Calculated properties

## Ca3AlN3 [P21/c], Fe on Al's site, in the growth that favours it most
r2SCAN with HSE06 band edges results
remark: further charges may be stable
formation energy with Fermi level at valence band top (charge +3): -2.05 eV
formation energy with Fermi level at valence band top (charge +2): -1.50 eV
formation energy with Fermi level at valence band top (charge +1): -0.63 eV

## Sn5W8O22 [P63/m], S on O's site, site 2a at 0 0 0.25, in the growth that favours it most
r2SCAN with HSE06 band edges results
formation energy with Fermi level at valence band top (charge +1): 0.93 eV

## SrY2O4 [Fd-3m], N on O's site, in the growth that favours it most
r2SCAN with HSE06 band edges results
formation energy with Fermi level at valence band top (charge +2): -0.16 eV

## thortveitite-type Sc2Ge2O7, Fe-on-Sc substitution, growth conditions giving the lowest defect formation energy
r2SCAN with HSE06 band edges results
remark: further charges may be stable; The perfect crystal gains by a distortion that a defect or a carrier set off in another calculation, so it is probably unstable at 0 K, and these numbers are for the undistorted form
formation energy with Fermi level at valence band top (charge +1): -0.84 eV
formation energy with Fermi level at valence band top (charge 0): 0.57 eV

## Rh2O3(II)-type Al2O3, Mn-on-Al substitution, growth conditions giving the lowest defect formation energy
r2SCAN with HSE06 band edges results
remark: further charges may be stable
formation energy with Fermi level at valence band top (charge +4): -1.28 eV
formation energy with Fermi level at valence band top (charge 0): 0.83 eV

## triclinic C12H10Dy2O16 [P-1, #2], S-on-O substitution, chemical potentials from equilibrium with the compound's decomposition products, position 2i, (x, y, z) = (0.19, 0.44, 0.43)
r2SCAN+rVV10 with HSE06 band edges results
formation energy with Fermi level at valence band top (charge +1): 0.20 eV

## rhombohedral barium scandium oxide (Ba3Sc4O9) [R-3m, #166], La-on-Ba substitution, 6c site at fractional coordinates (0, 0, 0.42), growth optimized for forming this defect
r2SCAN with HSE06 band edges results
formation energy with Fermi level at valence band top (charge +1): -3.09 eV
formation energy with Fermi level at valence band top (charge 0): 0.96 eV
formation energy with Fermi level at valence band top (charge -1): 5.72 eV

## rhombohedral yttrium tungsten oxide (Y6WO12) [R-3, #148], N-on-O substitution, 18f site at (0.04, 0.18, 0.89), most favorable growth conditions for the defect
r2SCAN with HSE06 band edges results
formation energy with Fermi level at valence band top (charge 0): 2.68 eV

## monoclinic barium zinc oxide (Ba2ZnO3) [C2/c, #15], La-on-Ba substitution, 8f site at (0.24, 0.1, 0.93), most favorable growth conditions for the defect
r2SCAN with HSE06 band edges results
formation energy with Fermi level at valence band top (charge +1): -2.18 eV

## orthorhombic molybdenum oxide (MoO3) [Pna21, #33], interstitial O, growth conditions giving the lowest defect formation energy
r2SCAN with HSE06 band edges results
formation energy with Fermi level at valence band top (charge +2): -0.04 eV
formation energy with Fermi level at valence band top (charge +1): 0.87 eV

## β-SnB4O7, interstitial B, growth conditions giving the lowest defect formation energy
r2SCAN with HSE06 band edges results
remark: further charges may be stable
formation energy with Fermi level at valence band top (charge +3): -2.55 eV
formation energy with Fermi level at valence band top (charge +2): 0.45 eV
formation energy with Fermi level at valence band top (charge +1): 3.90 eV

## monoclinic AlNbO4 [C2/m, #12], interstitial Nb, growth conditions giving the lowest defect formation energy
r2SCAN with HSE06 band edges results
formation energy with Fermi level at valence band top (charge -1): 8.48 eV

## orthorhombic strontium scandium gallium sulfide (Sr2ScGaS5) [Cmc21, #36], vacancy on the Sr sublattice, Wyck. 4a, frac. coords. 0 0.12 0, most defect-favoring growth limit
r2SCAN with HSE06 band edges results
remark: further charges may be stable
formation energy with Fermi level at valence band top (charge +2): 1.00 eV

## tetragonal BaCuSeF [P4/nmm, #129], Br-on-Se substitution, growth conditions giving the lowest defect formation energy
r2SCAN with HSE06 band edges results
formation energy with Fermi level at valence band top (charge +1): 0.45 eV

## cubic Na8GeAs4 [Fd-3m, #227], Ge-on-As antisite, growth conditions giving the lowest defect formation energy
r2SCAN with HSE06 band edges results
remark: further charges may be stable
formation energy with Fermi level at valence band top (charge +1): 0.53 eV

## tetragonal barium tin oxide (Ba3Sn2O7) [I4/mmm, #139], Sb-on-Sn substitution, growth conditions giving the lowest defect formation energy
r2SCAN with HSE06 band edges results
remark: further charges may be stable
formation energy with Fermi level at valence band top (charge 0): 0.62 eV